compound & space group & theory & remark & result \\
\hline
Y$_{2}$IrCu & P4/mmm & r2SCAN meta-GGA & - & mean Bader charge (Y) 1.61 e; mean Bader charge (Ir) -2.07 e; mean Bader charge (Cu) -1.15 e \\
ZrNiSb & Pnma & r2SCAN meta-GGA & - & electrons per atom (filled shells, Sb 5p) 3.7; band centre from the Fermi level (filled shells, Sb 5p) -4.33 eV \\
Gd2RuPt & P4/mmm & r2SCAN meta-GGA & - & resistivity times mean free path along worst axis 37.6 ×10⁻¹⁶ Ω m²; spin polarisation of current 27 % \\
Ba$_{2}$CaS$_{2}$I$_{2}$ & I4/mmm & r2SCAN+rVV10 & - & energy of formation -2.26 eV/atom \\
Nb8Ir & Fmmm & r2SCAN meta-GGA & metallic, and in good metals electrons carry most of the heat & bulk over shear modulus 3.32; longitudinal sound speed 5.30 km/s; transverse sound speed 2.46 km/s; mean sound speed 2.77 km/s; Debye temperature 318 K; minimum lattice thermal conductivity 0.85 W/(m K) \\
Sc$_{2}$PdGe$_{3}$ & Cm & r2SCAN meta-GGA & - & volume 17.9 Å³/atom \\
FePt2 & P-62m & r2SCAN meta-GGA & - & states at the Fermi level per eV per atom of its element (Fe 3d) 0.65; states at the Fermi level per eV per atom of its element (Pt 5d) 0.35 \\
YPtSi & I4$_{1}$md & r2SCAN meta-GGA & - & interband ε2 (0.5 eV) 49; interband ε2 (0.75 eV) 38; interband ε2 (1 eV) 27; interband ε2 (1.25 eV) 24; interband ε2 (1.5 eV) 15; interband ε2 (2 eV) 11 \\